At the DFT-PBEsol level, Hf₆CO₂ (P-31m, No. 162) shows a bulk modulus K of 182 GPa.
According to SevenNet-0 (machine-learned potential), VSc₂AsO₈ (Amm2, No. 38) has a bulk modulus K of 78 GPa.
At the DFT-PBEsol level, SnLa₄AsTe₂ (P2/m, No. 10) shows a bulk modulus K of 59 GPa.
At the MACE-MPA-0 (machine-learned potential) level, Mg4ZnCdSe6 (C2) shows a bulk modulus K of 62 GPa.
At the DFT-r2SCAN level, GaIn₄P₄As (I-4m2, No. 119) shows a bulk modulus K of 69 GPa.
According to SG4, RuKO₃ (Pm-3m, No. 221) has a bulk modulus K of 184 GPa.
According to SevenNet-0 (machine-learned potential), Ga₂Ni₄YLa (P-6m2, No. 187) has a bulk modulus K of 73 GPa.
At the PET-MAD-S 1.6 (machine-learned potential) level, InTlK₂Sb₂ (Cm, No. 8) shows a bulk modulus K of 20 GPa.